We ran r2SCAN on MgPbSnSe3 [P3m1] (on the lattice of MgPbSnS3) and found that its density of states within about 0.2 eV of the Fermi energy is 0.034 states/eV per atom, its modulus of rigidity (Hill average) is 37.60 GPa, its Young's modulus (Voigt–Reuss–Hill average) is 99.06 GPa, its c11 is 133.6 GPa, its c12 is 56.50 GPa and its c13 is 77.35 GPa.
When Ir4Mg3Si [I4/mmm] is calculated with WC, the density of states within about 0.2 eV of the Fermi energy is 0.347 states/eV per atom.
When La3AuN3 [P4/mmm, tetragonal] is calculated with r2SCAN, the density of states within about 0.2 eV of the Fermi energy is 0.254 states/eV per atom, the modulus of rigidity (Hill average) is 65.41 GPa, the Young's modulus (Voigt–Reuss–Hill average) is 167.3 GPa, the c11 is 197.4 GPa, the c12 is 83.23 GPa and the c13 is 74.18 GPa.
We ran HSE12s on Ir2NiCu2Al5 [Cm] (-1.5% biaxial strain in the (010) plane) and found that its density of states within about 0.2 eV of the Fermi energy is 0.324 states/eV per atom.
We ran PBEsol on cubic BaVO3 and found that its density of states within about 0.2 eV of the Fermi energy is 0.348 states/eV per atom, its near-EF spin polarization is 12.85 % and its maximum local spin moment is 0.282 μ_B.
When HfPtTe4 [P2/m, monoclinic] (lattice fixed to that of TiPtTe4) is calculated with vdW-DF2, the density of states within about 0.2 eV of the Fermi energy is 0.362 states/eV per atom.
When CoCu [Pmma, orthorhombic] (pressurized to 20 GPa) is calculated with r²SCAN-L, the density of states within about 0.2 eV of the Fermi energy is 0.800 states/eV per atom, the mean magnitude of the group velocity on the Fermi surface is 2.983 10⁵ m/s, the near-EF spin polarization is -61.79 % and the maximum local spin moment is 1.619 μ_B.
We ran PBEsol+SOC on CoRh4 [I4/m, tetragonal] (lattice fixed to that of IrRh4) and found that its density of states within about 0.2 eV of the Fermi energy is 1.490 states/eV per atom, its maximum local spin moment is 1.752 μ_B and its highest atom-resolved orbital moment mL in absolute value is 0.091 μ_B.
We ran HSE06 on β-zirconium and found that its density of states within about 0.2 eV of the Fermi energy is 1.533 states/eV per atom and its mean magnitude of the group velocity on the Fermi surface is 4.660 10⁵ m/s.
When Nb3Ta7 [C2/m, monoclinic] is calculated with r2SCAN, the density of states within about 0.2 eV of the Fermi energy is 1.365 states/eV per atom.
We ran PBEsol on CsHfI3 [P6_3/mmc, hexagonal] and found that its density of states within about 0.2 eV of the Fermi energy is 0.549 states/eV per atom.
When LiGe2 [R-3m, rhombohedral] (+3% [0001] uniaxial strain) is calculated with HSE06, the density of states within about 0.2 eV of the Fermi energy is 0.262 states/eV per atom and the mean magnitude of the group velocity on the Fermi surface is 8.529 10⁵ m/s.
When Ru4CoAu4 [I4/mmm, tetragonal] is calculated with LDA (VWN), the density of states within about 0.2 eV of the Fermi energy is 1.304 states/eV per atom, the near-EF spin polarization is -28.70 % and the maximum local spin moment is 1.831 μ_B.
We ran PBEsol on Fe5Cu3 [R-3m] and found that its density of states within about 0.2 eV of the Fermi energy is 0.988 states/eV per atom, its maximum local spin moment is 2.480 μ_B, its spin-orbit-induced magnetic anisotropy energy (positive for an easy axis) is 0.246 meV per atom, its uniaxial magnetocrystalline anisotropy constant Ku (positive for easy axis) is 3.522 MJ/m³ and its orbital moment m_orb of the most strongly magnetic element is 0.065 μ_B.
When WCo2 [C2/m, monoclinic] (pressurized to 6 GPa) is calculated with HISS, the density of states within about 0.2 eV of the Fermi energy is 0.513 states/eV per atom.
We ran r²SCAN+SOC on CdRhSi2 [P4/nmm] (on the lattice of ZnRhSi2) and found that its density of states within about 0.2 eV of the Fermi energy is 0.254 states/eV per atom.